Simulation summary

[PBEsol] Cl diffusion along the Σ7(321)[-111] STGB in fcc Cu (remark: the same calculation in r2SCAN missed its lab check): segregation energy from its most stable site in bulk Cu (negative if bound) = -0.93 eV
[PBEsol] Ag diffusion along the coincidence interface of Cu(111) with N-terminated TiN(111), matched at 4:3 surface cells, rotated by 30°, TiN strained by -2.4% and -2.4% (remark: the same calculation in r2SCAN missed its lab check; an idealized interface): segregation energy from its most stable site in bulk Cu (negative if bound) = -0.05 eV
[PBEsol] Cr diffusion along the coincidence interface of Cu(111) with β-Si3N4(0001), matched at 9:1 surface cells, rotated by 0°, Si3N4 strained by -0.3% and -0.3% (remark: the same calculation in r2SCAN missed its lab check; an idealized interface): segregation energy from its most stable site in bulk Cu (negative if bound) = -0.57 eV
[RPBE] Cl diffusion along the Cu(111)/Ta-terminated WC-type TaN(0001) coincidence interface, surface cell ratio 4:3, misorientation 30°, ε1 = -0.6% and ε2 = -0.6% in TaN (remark: the same calculation in r2SCAN missed its lab check; an idealized interface; may depend on the cell's width): segregation energy from its most stable site in bulk Cu (negative if bound) = -1.22 eV